orthorhombic Al₂BaS₄ (Cccm, orthorhombic) by PBEsol => wavenumber of the lowest-lying optical phonon at the Brillouin zone centre (negative if imaginary) 39.30 cm-1, mean high-frequency relative permittivity 4.612, Tr(κL)/3 at room temperature 4.125 W/(m K), directionally averaged lattice thermal conductivity at room temperature without isotope scattering 4.154 W/(m K), n_avg (long-wavelength limit, mean over directions) 2.147